First-principles data

| Compound | System | Theory | Remark | Result |
|---|---|---|---|---|
| t-ZrO₂:Sr (P42/nmc) with 6.25% Sr on the cation sublattice and 3.12% charge-compensating V_O on the O sublattice | epitaxially strained to the (001) plane of the polar phase at -2% biaxial strain, in its own lowest-energy orientation, single Zr₃₀Sr₂O₆₂ SQS | LDA | the same calculation in r2SCAN+rVV10 missed its lab check | energy relative to the polar Pca21 film -39.3 meV per formula unit |
| periclase (MgO) | B atom occupying a Mg lattice site next to a Na atom occupying a Mg lattice site, charge 0, atom: O with 1 B at 1.40 Å, 3 Mg at 2.14 to 2.25 Å and 1 Na at 2.24 Å, 1.4 Å from the defect | r²SCAN | - | Bader charge of O (ground state) -1.66 e; change in the Bader charge of O (from the perfect crystal) 0.01 e |